Within r2SCAN, the MnTaTi4 (010) surface (C2/m) (6.6 Å thick layer) is found to have a mean NN distance of 2.501 angstrom, a vertical distance between the film's topmost and bottommost nuclei of 4.585 angstrom and a minimum atomic pair distance r_min of 2.388 angstrom.